Simulation summary

- monoclinic Cu2AgNi (P2_1/m), (010) slab, 7.9 Å film: BLYP theoretical band gap 0.00 eV
- tetragonal ordered Hf0.5Zr0.5N (P4/mmm), (110) slab, 4.5 Å film: optB88-vdW work function 2.99 eV
- rhombohedral ordered Cd0.5Zn0.5S0.5Se0.5 (R3m), neutral Va_S defect, 28-atom cell, from the pure elements: MACE-MPA-0 (machine-learned potential) formation energy 2.43 eV
- rock-salt tin arsenide, (001) slab, 14.3 Å film: PBEsol mean distance to the nearest neighbour 2.779 Å, distance between the film's outermost nuclei 11.40 Å, shortest distance between two atoms 2.729 Å
- rhombohedral NiPd (R-3m), (11-20) slab, 6.7 Å film: PBEsol theoretical band gap 0.00 eV
- rhombohedral ordered CdS0.6Se0.2Te0.2 (R3m): PET-OMat-S (machine-learned potential) formation energy -0.58 eV per atom
- hexagonal dinickel germanide (P6_3/mmc), (10-10) slab, 13.8 Å film: LDA work function 4.77 eV
- GeSiO4 (Pc), (010) surface, 21.2 Å film: PBE0@PBE theoretical band gap 5.64 eV